{"compound": "Fr2Te5", "space_group": "C2/m", "method": "r2SCAN+rVV10", "Te–Te nearest-neighbor distance [angstrom]": 2.78, "Fr–Te nearest-neighbor distance [angstrom]": 3.93}
{"compound": "LaRh2Al2", "space_group": "P4/nmm", "method": "r²SCAN", "Rh–Al nearest-neighbor distance [angstrom]": 2.46, "La–Rh nearest-neighbor distance [angstrom]": 3.25}
{"compound": "Bi2CoTiO6", "space_group": "P2_1/c", "method": "r2SCAN+U", "Ti–O nearest-neighbor distance [angstrom]": 1.98, "Co–O nearest-neighbor distance [angstrom]": 2.10, "Bi–O nearest-neighbor distance [angstrom]": 2.26}
{"compound": "SrAuZn2Ga", "space_group": "I4mm", "method": "r²SCAN", "Zn–Ga nearest-neighbor distance [angstrom]": 2.55, "Au–Ga nearest-neighbor distance [angstrom]": 2.58, "Sr–Au nearest-neighbor distance [angstrom]": 3.36}
{"compound": "Sc4InSe6", "space_group": "Cmcm", "method": "r²SCAN", "Sc–Se nearest-neighbor distance [angstrom]": 2.59, "In–Se nearest-neighbor distance [angstrom]": 2.96}
{"compound": "Nb12PtAl3", "space_group": "Pmmm", "method": "r²SCAN", "Nb–Nb nearest-neighbor distance [angstrom]": 2.49, "Nb–Al nearest-neighbor distance [angstrom]": 2.86, "Nb–Pt nearest-neighbor distance [angstrom]": 2.87}
{"compound": "brannerite PuTi2O6", "method": "r2SCAN+U", "Ti–O nearest-neighbor distance [angstrom]": 1.86, "Pu–O nearest-neighbor distance [angstrom]": 2.26}
{"compound": "C12H8CuIN2", "space_group": "P-1", "method": "r2SCAN+rVV10", "H–C nearest-neighbor distance [angstrom]": 1.08, "N–C nearest-neighbor distance [angstrom]": 1.33, "C–C nearest-neighbor distance [angstrom]": 1.36, "N–Cu nearest-neighbor distance [angstrom]": 2.05, "Cu–I nearest-neighbor distance [angstrom]": 2.56}
{"compound": "BeGaF5", "space_group": "C2/c", "method": "r²SCAN", "Be–F nearest-neighbor distance [angstrom]": 1.55, "Ga–F nearest-neighbor distance [angstrom]": 1.89}
{"compound": "Cs3AcV2S8", "space_group": "P-3m1", "method": "r2SCAN+rVV10", "V–S nearest-neighbor distance [angstrom]": 2.06, "Ac–S nearest-neighbor distance [angstrom]": 2.91, "Cs–S nearest-neighbor distance [angstrom]": 3.44}
{"compound": "NaTl2WF6", "space_group": "C2/m", "method": "r2SCAN+U", "W–F nearest-neighbor distance [angstrom]": 2.08, "Na–F nearest-neighbor distance [angstrom]": 2.24, "Tl–F nearest-neighbor distance [angstrom]": 2.96}
{"compound": "MgPd3P2", "space_group": "C2/m", "method": "r²SCAN", "Pd–P nearest-neighbor distance [angstrom]": 2.29, "Mg–P nearest-neighbor distance [angstrom]": 2.79, "Mg–Pd nearest-neighbor distance [angstrom]": 2.86}